First-principles data

We ran r2SCAN on IrNiFe6 (No. 123) and found that its average QTAIM charge of Fe is 0.28 e, its average QTAIM charge of Ni is -0.41 e and its average QTAIM charge of Ir is -1.25 e.
We ran r²SCAN+rVV10 on C6H5Ag2ClO5S (No. 14) and found that its average QTAIM charge of Ag is 0.69 e, its average QTAIM charge of H is 0.32 e, its average QTAIM charge of C is 0.08 e, its average QTAIM charge of O is -1.32 e, its average QTAIM charge of S is 3.37 e and its average QTAIM charge of Cl is -0.23 e.
We ran r²SCAN+rVV10 on SnPb3Se4 (No. 123) and found that its average QTAIM charge of Pb is 0.94 e, its average QTAIM charge of Sn is 0.92 e and its average QTAIM charge of Se is -0.94 e.
We ran r2SCAN on Ta4Ti2C3P3 (No. 15) and found that its average QTAIM charge of Ti is 1.59 e, its average QTAIM charge of Ta is 1.71 e, its average QTAIM charge of C is -1.98 e and its average QTAIM charge of P is -1.36 e.